HfN (Fm-3m), I trapped at a vacancy of Hf, I next to 6 N and 12 Hf, including the vacancy's formation, I taken from I2 gas, removed Hf referred to the pure element
functional: r2SCAN
remark: not checked against measurements
solution energy without ZPE correction: 8.54 eV
heat of solution with zero-point correction: 8.56 eV